Within RPBE on rescaled r2SCAN geometries, interstitial Ar in W (Im-3m, No. 229) (Ar partial pressure 1 bar, compound phases not considered) (remark: not checked against measurements; the small cell strains the interstitial, raising its energy) is found to have a log₁₀ ceq (dissolved Ar atoms per host atom, T = 100 °C) of -213.0, a log₁₀ ceq (dissolved Ar atoms per host atom, T = 400 °C) of -121.1 and a log₁₀ ceq (dissolved Ar atoms per host atom, T = 800 °C) of -78.4.